Calculated properties

* AlLiSiGeO₆ (P2), ε_biax = +1% in the (010) plane, all other strains zero: evGW0@r2SCAN theoretical E_g^dir 8.054 eV
* Cu₂YAl (Fm3̄m), cell parameters taken from AlYAg₂: OFR2 electronic DOS in a window of about ±0.2 eV centered on the Fermi energy 0.447 states/eV per atom, mean carrier speed at the Fermi energy 6.090 10⁵ m/s
* Lu5BiTe4 (Immm): HSE electronic DOS in a window of about ±0.2 eV centered on the Fermi energy 0.426 states/eV per atom
* Ga₄AuPt₃Sr₂ (P4̄m2), -1% (001) biaxial strain: MACE-MPA-0 (machine-learned potential) total energy per atom referenced to zero strain 0.660 meV per atom, average in-plane stress (tensile positive) -0.502 GPa
* NiCo₃S₆ (R3̄): r²SCAN volume 14.7 A^3/atom
* MoNb (Pm3̄m), uniaxial [110] strain of -1%: GGA-PBEsol volume 16.2 A^3/atom
* CrMoP2 (P-6m2), P-6m2 order with 6% unlike pairs: GGA-PBEsol heat of formation -0.65 eV atom⁻¹
* AgMg₂Cl₅ (Cmcm): vdW-DF2 (remark: doubtful) directional harmonic mean hole mass ⟨1/m_h*⟩⁻¹ 3.850 m₀